{"formula": "aqueous conversion of [Ce(C2HO4)(H2O)7]²⁺ (capped square antiprismatic, doublet, ligand bound by 2 carboxyl O, protonated at carboxyl O) to [Ce(C2HO4)(H2O)8]²⁺ (tricapped trigonal prismatic, doublet, ligand bound by 1 carboxyl O, protonated at carboxyl O)", "case": "balanced by liquid water; ligand, in any protonation state: oxalate", "xc": "ωB97M-V/SMD//B3LYP-D4 with no outer waters", "remark": "not checked against measurements", "change in standard Gibbs free energy at 25 °C [kJ/mol]": 11.7}
{"formula": "aqueous conversion of [Ti(SO4)(H2O)5]²⁺ (pentagonal bipyramidal, singlet, ligand bound by 2 sulfuryl O) to [Ti(HSO4)(OH)(H2O)4]²⁺ (octahedral, singlet, ligand bound by 1 sulfuryl O, protonated at sulfuryl O)", "case": "balanced by liquid water; ligand, in any protonation state: sulfate", "xc": "ωB97M-V/SMD//B3LYP-D4 with no outer waters", "remark": "not checked against measurements", "change in standard Gibbs free energy at 25 °C [kJ/mol]": -5.5}